Computed values

Task: estimate the phonons alone in r²SCAN, at 300 K result for NiSi2 [Fm-3m].
Answer: electron λ_mfp (300 K, r2SCAN) 14.0 nm

Q: What does phonons alone in r²SCAN, at 300 K give for Ni₃Be₂Si₄ [Imm2]?
A: The electron λ_mfp (300 K, r2SCAN) is 6.8 nm.

Q: What does phonons alone in r²SCAN, at 300 K give for NiAg5Al2 [P4/mmm]?
A: The electron λ_mfp (300 K, r2SCAN) is 20.8 nm.

Q: What does phonons alone in r²SCAN, at 300 K give for SrCa₂Al₂Ge₂ [Immm]?
A: The electron λ_mfp (300 K, r2SCAN) is 9.1 nm.

Q: What does phonons alone in r²SCAN, at 300 K give for ScHf₂N₃ [Immm]?
A: The electron λ_mfp (300 K, r2SCAN) is 8.0 nm.

Task: estimate the phonons alone in r²SCAN, at 300 K result for TaNb₂Sn [Ama2].
Answer: electron λ_mfp (300 K, r2SCAN) 0.8 nm

Task: estimate the phonons alone in r²SCAN, at 300 K result for VOs₃B₈ [P6₃/mmc].
Answer: electron λ_mfp (300 K, r2SCAN) 14.3 nm

Q: What does phonons alone in r²SCAN, at 300 K give for Hf2CN [P4/mmm]?
A: The electron λ_mfp (300 K, r2SCAN) is 9.8 nm.

Q: What does phonons alone in r²SCAN, at 300 K give for ScHfN₂ [R3̄m]?
A: The electron λ_mfp (300 K, r2SCAN) is 9.7 nm.

Task: estimate the phonons alone in r²SCAN, at 300 K result for Zr₂O [P3̄1m].
Answer: electron λ_mfp (300 K, r2SCAN) 6.5 nm

Q: What does phonons alone in r²SCAN, at 300 K give for ScWC₂ [R3̄m]?
A: The electron λ_mfp (300 K, r2SCAN) is 1.6 nm.

Q: What does phonons alone in r²SCAN, at 300 K give for ZrNb₂C₃ [P3̄m1]?
A: The electron λ_mfp (300 K, r2SCAN) is 4.0 nm.

Task: estimate the phonons alone in r²SCAN, at 300 K result for PdGa₂ [Fm3̄m].
Answer: electron λ_mfp (300 K, r2SCAN) 6.3 nm

Task: estimate the phonons alone in r²SCAN, at 300 K result for nickel triphosphide [Im3̄].
Answer: electron λ_mfp (300 K, r2SCAN) 3.7 nm

Task: estimate the phonons alone in r²SCAN, at 300 K result for Zr₈C₂N₃ [C2/m].
Answer: electron λ_mfp (300 K, r2SCAN) 3.7 nm

Q: What does phonons alone in r²SCAN, at 300 K give for Tb₂ReC₂ [Pnma]?
A: The electron λ_mfp (300 K, r2SCAN) is 6.2 nm.

Task: estimate the phonons alone in r²SCAN, at 300 K result for Li₄B₃C₅ [P6̄m2].
Answer: electron λ_mfp (300 K, r2SCAN) 39.2 nm

Q: What does phonons alone in r²SCAN, at 300 K give for Li₂Pd₄As [P4/mmm]?
A: The electron λ_mfp (300 K, r2SCAN) is 6.5 nm.

Task: estimate the phonons alone in r²SCAN, at 300 K result for Sc₃ZrH₄S₂ [P3m1].
Answer: electron λ_mfp (300 K, r2SCAN) 6.4 nm

Q: What does phonons alone in r²SCAN, at 300 K give for CaMg₂ [P6₃/mmc]?
A: The electron λ_mfp (300 K, r2SCAN) is 15.2 nm.

Q: What does phonons alone in r²SCAN, at 300 K give for ScTi₂B₄C [R3̄m]?
A: The electron λ_mfp (300 K, r2SCAN) is 17.7 nm.

Q: What does phonons alone in r²SCAN, at 300 K give for Ca₂Cu₉Au [P6̄m2]?
A: The electron λ_mfp (300 K, r2SCAN) is 15.4 nm.

Task: estimate the phonons alone in r²SCAN, at 300 K result for hafnium silicon telluride [P4/nmm].
Answer: electron λ_mfp (300 K, r2SCAN) 17.2 nm

Task: estimate the phonons alone in r²SCAN, at 300 K result for Ni₄Be₅Si₂ [P3̄m1].
Answer: electron λ_mfp (300 K, r2SCAN) 14.2 nm

Q: What does phonons alone in r²SCAN, at 300 K give for Mo2Tc [P-3m1]?
A: The electron λ_mfp (300 K, r2SCAN) is 2.2 nm.

Q: What does phonons alone in r²SCAN, at 300 K give for Nb₁₀C₇ [C2/m]?
A: The electron λ_mfp (300 K, r2SCAN) is 4.3 nm.

Q: What does phonons alone in r²SCAN, at 300 K give for Sc5O6 [C2/m]?
A: The electron λ_mfp (300 K, r2SCAN) is 4.0 nm.

Q: What does phonons alone in r²SCAN, at 300 K give for Hf₂TiSnB₄ [P6̄m2]?
A: The electron λ_mfp (300 K, r2SCAN) is 24.9 nm.

Task: estimate the phonons alone in r²SCAN, at 300 K result for LiMgCoNiGe₂ [P4mm].
Answer: electron λ_mfp (300 K, r2SCAN) 5.0 nm

Q: What does phonons alone in r²SCAN, at 300 K give for Ti₃BeB₅ [R32]?
A: The electron λ_mfp (300 K, r2SCAN) is 18.8 nm.

Task: estimate the phonons alone in r²SCAN, at 300 K result for FeRu3Si4 [R-3m].
Answer: electron λ_mfp (300 K, r2SCAN) 45.4 nm

Task: estimate the phonons alone in r²SCAN, at 300 K result for DyCu₄Ag [F4̄3m].
Answer: electron λ_mfp (300 K, r2SCAN) 7.6 nm